{"formula": "SiO2/Si(001) stack (structure 4)", "case": "Si atom (bonded to 1 H at 1.47 Å and 3 Si at 2.38 to 2.43 Å; 0.8 Å into the Si from the interface) in a stack", "xc": "HSE06 ΔSCF", "remark": "atoms' shifts narrowly missed their lab check; one small model of the interface; the frozen core made Si's shifts 12% too large in test molecules", "Si 2p chemical shift from the average binding energy in the bulk-like region of the elemental Si [eV]": 0.24}